Calculated properties

According to PET-OMat-S (machine-learned potential), the point defect Sb_Ti in orthorhombic HfTiO₄ (Pmn2₁) (1 in 4) has a substitution energy of 6.2 eV.

When PbSe (Fm-3m) is measured, the electron affinity is 4.2 eV. According to r2SCAN, rocksalt PbSe(110) (Fm3̄m) (4.4 Å film) has an electron affinity of 3.1 eV.

According to PBEsol, tetragonal Pb₃SSeTe(100) (I4mm) (4.4 Å film) has an electron affinity of 3.6 eV.

According to PBE, the (100) surface of WVO4 (Cmmm) (13.3 Å film) has a net moment of 0.3 μB/atom.

According to PBEsol, Hf2TaGe4Si2 (C222) has a mean distance from Hf to its 10 nearest neighbours of 2.807 Å.

According to PBE+D3(BJ), a two-dimensional (2D) nanosheet of rhombohedral Sb₂SeTe₂ (R3m) (3 layers) (remark: doubtful) has an ionization energy of 4.2 eV.

In experiments on InGaO3 (C2/m), the band gap is 3.3 eV (β-Ga2O3 type, approximate). According to PBE, monoclinic InGaO₃ (C2/m) has a theoretical smallest direct gap of 1.694 eV.

At the r2SCAN level, tetragonal Hf₄N₃(100) (I4/mmm) (4.5 Å film) shows a surface energy of 1.7 J/m2.

At the PBEsol level, a (110)-cut slab of Nb (about 9 Å thick, with Ta for the outermost Nb) shows a work function of 4.8 eV.

In the lab, Al0.5In0.5P (alloy, F-43m) shows a smallest direct gap of 2.61 eV (film, 6e+17 carriers per cm³, p-type cladding layer in laser structure, photoreflectance). At the r2SCAN+D3(BJ) level, tetragonal InAlP₂ (P4̄m2) shows a theoretical widest gap near the Fermi level of 1.950 eV and a theoretical gap between filled and empty levels of 1.950 eV.

According to revPBE, a (001)-cut slab of RuPt₄ (about 14 Å thick ({110} on the underlying cubic axes)) has a density of states within about 0.2 eV of the Fermi level of 1.114 states/eV per atom.

According to PBE+rVV10L, a (010) film of ScIn2AlN4 (about 8 Å thick (on the ordered crystal's own axes), with Sb for the outermost N) has an ionization energy of 5.3 eV.

According to LDA, Pb4SSe3 (R-3m) has a theoretical gap between filled and empty levels of 0.000 eV.

At the PBE level, orthorhombic La₂Ni₂Ga₃Al(100) (Cmmm) (6.4 Å film) shows a surface energy of 1.2 J/m2.

At the PBE level, a neutral Ge vacancy (site 1 of 2) in Cr3Fe3Ge2 (P-6m2) (24-atom cell) shows a density of states within about 0.4 eV of the Fermi level of 1.078 states/eV per atom, a spin polarisation near the Fermi level of 3.44 %, a net spin moment of the cell of 17.76 μB and a largest spin moment on one atom of 2.004 μB.

According to PET-MAD-S 1.6 (machine-learned potential), monoclinic Sc₂InN₃ (C2/m) has an energy of formation of -1.5 eV/atom.